First-principles data

AlScZn3S6 (R3m) | rVV10 | Hill-averaged shear modulus G_H: 20.91 GPa | E_Hill: 56.74 GPa | elastic stiffness coefficient c11: 90.83 GPa | elastic stiffness coefficient c12: 48.06 GPa | elastic stiffness coefficient c13: 53.79 GPa
InSbTeO6 (P312) | DFT (LDA) (remark: doubtful: it relaxed to a cell whose proportions differ from the given one's by over 8%) | Hill-averaged shear modulus G_H: 25.79 GPa | E_Hill: 67.95 GPa | elastic stiffness coefficient c11: 185.7 GPa | elastic stiffness coefficient c12: 103.2 GPa | elastic stiffness coefficient c13: 36.47 GPa | elastic stiffness coefficient c33: 39.34 GPa
Li2SiS3 (Cc) | DFT-PBEsol | Hill-averaged shear modulus G_H: 15.91 GPa | E_Hill: 41.81 GPa | max. Γ phonon freq. (computed cell): 586.5 cm^-1 | polycrystalline Poisson's ratio ν (Hill average): 0.314 | longitudinal sound velocity v_l (polycrystalline): 5.419 km/s | isotropic aggregate V_S: 2.821 km/s
ordered Pd2Ag2Al0.5Ga0.5 (Cmmm) | PET-OMAD-S (machine-learned potential) | Hill-averaged shear modulus G_H: 45.09 GPa | E_Hill: 122.0 GPa | max. Γ phonon freq. (computed cell): 300.2 cm^-1 | mixing enthalpy with respect to I4/mmm Pd2Ag2Al and I4/mmm Pd2Ag2Ga: -0.715 meV/atom | polycrystalline Poisson's ratio ν (Hill average): 0.353 | longitudinal sound velocity v_l (polycrystalline): 4.353 km/s
MgCu2SnSe4 (I-4) | DFT-PBEsol | Hill-averaged shear modulus G_H: 20.80 GPa | E_Hill: 55.98 GPa | elastic stiffness coefficient c11: 76.70 GPa | elastic stiffness coefficient c12: 52.13 GPa | elastic stiffness coefficient c13: 52.17 GPa | elastic stiffness coefficient c33: 78.14 GPa
ordered Cd0.6Zn0.4Se0.6S0.2Te0.2 (Cm) | SevenNet-l3i5 (machine-learned potential) | Hill-averaged shear modulus G_H: 16.64 GPa | E_Hill: 44.78 GPa | max. Γ phonon freq. (computed cell): 273.1 cm^-1 | mixing enthalpy with respect to Imm2 Cd3Zn2Se4Te and Imm2 Cd3Zn2S4Te: -0.526 meV/atom | polycrystalline Poisson's ratio ν (Hill average): 0.345 | longitudinal sound velocity v_l (polycrystalline): 3.676 km/s
Zn2PtSr (R3m) | PET-OMat-S (machine-learned potential) | Hill-averaged shear modulus G_H: 19.88 GPa | E_Hill: 52.94 GPa | elastic stiffness coefficient c11: 111.1 GPa | elastic stiffness coefficient c12: 67.38 GPa | elastic stiffness coefficient c13: 21.64 GPa | elastic stiffness coefficient c33: 65.13 GPa
Zr2CoAl8 (P4/mmm) | MACE-MPA-0 (machine-learned potential) | Hill-averaged shear modulus G_H: 78.93 GPa | E_Hill: 194.5 GPa | elastic stiffness coefficient c11: 211.4 GPa | elastic stiffness coefficient c12: 70.23 GPa | elastic stiffness coefficient c13: 76.38 GPa | elastic stiffness coefficient c33: 221.2 GPa
ordered Ta0.125Nb0.875 (P4/mmm) | GFN1-xTB (tight binding) | Hill-averaged shear modulus G_H: 42.12 GPa | E_Hill: 112.3 GPa | elastic stiffness coefficient c11: 173.3 GPa | elastic stiffness coefficient c12: 74.47 GPa | elastic stiffness coefficient c13: 88.80 GPa | elastic stiffness coefficient c33: 155.6 GPa
BiAl4AsSb2 (R3m) | PET-OMAD-S (machine-learned potential) | Hill-averaged shear modulus G_H: 26.95 GPa | E_Hill: 68.75 GPa | elastic stiffness coefficient c11: 89.87 GPa | elastic stiffness coefficient c12: 31.68 GPa | elastic stiffness coefficient c13: 29.06 GPa | elastic stiffness coefficient c33: 99.70 GPa
GaAlPBi (Pmm2) | PET-MAD-S 1.6 (machine-learned potential) | Hill-averaged shear modulus G_H: 31.23 GPa | E_Hill: 79.29 GPa | polycrystalline Poisson's ratio ν (Hill average): 0.269 | longitudinal sound velocity v_l (polycrystalline): 4.270 km/s | isotropic aggregate V_S: 2.400 km/s | Debye temperature Θ_D from the average sound velocity: 269.1 K
BaBS3 (P1) | DFT-PBEsol | Hill-averaged shear modulus G_H: 12.99 GPa | E_Hill: 33.74 GPa | polycrystalline Poisson's ratio ν (Hill average): 0.298 | longitudinal sound velocity v_l (polycrystalline): 3.696 km/s | isotropic aggregate V_S: 1.981 km/s
Y2EuO4I (P4/mmm) | DFT-PBEsol | Hill-averaged shear modulus G_H: 24.88 GPa | E_Hill: 66.18 GPa | elastic stiffness coefficient c11: 178.3 GPa | elastic stiffness coefficient c12: 62.03 GPa | elastic stiffness coefficient c13: 22.13 GPa | elastic stiffness coefficient c33: 78.48 GPa
ordered Cs0.5Rb0.5Li2As0.5P0.5 (Pmm2) | DFT-PBEsol | Hill-averaged shear modulus G_H: 12.34 GPa | E_Hill: 30.96 GPa | max. Γ phonon freq. (computed cell): 455.0 cm^-1 | mixing enthalpy with respect to Pmm2 CsRbLi4As2 and Pmm2 CsRbLi4P2: 1.889 meV/atom | polycrystalline Poisson's ratio ν (Hill average): 0.254 | longitudinal sound velocity v_l (polycrystalline): 3.558 km/s
LaScO3 (lanthanum scandium oxide) (P21/m) | PET-OMat-S (machine-learned potential) | Hill-averaged shear modulus G_H: 42.61 GPa | E_Hill: 110.0 GPa | polycrystalline Poisson's ratio ν (Hill average): 0.291 | longitudinal sound velocity v_l (polycrystalline): 5.526 km/s | isotropic aggregate V_S: 2.999 km/s | Debye temperature Θ_D from the average sound velocity: 393.2 K
Nb2Zr2C3 (R3m) | PET-OMAD-S (machine-learned potential) | Hill-averaged shear modulus G_H: 79.33 GPa | E_Hill: 208.3 GPa | elastic stiffness coefficient c11: 350.6 GPa | elastic stiffness coefficient c12: 103.1 GPa | elastic stiffness coefficient c13: 110.5 GPa | elastic stiffness coefficient c33: 322.4 GPa